breakdown of Zn(C2H5)2* into Zn(C2H5)* and C2H5* on an Ru(0001) surface carrying a preadsorbed F layer of 11.8 atoms per nm², slab area 1.02 × 10⁻¹⁴ cm² per cell by optB88-vdW//rev-vdW-DF2 (remark: the same calculation in rev-vdW-DF2 missed its lab check on clean surfaces' barriers; only an estimate, as no saddle converged; a reactant or product has no intact minimum; the clean surface's value is doubtful; it binds differently on the clean surface) -> energy of the transition state less that on the clean surface, both relative to the gas -0.85 eV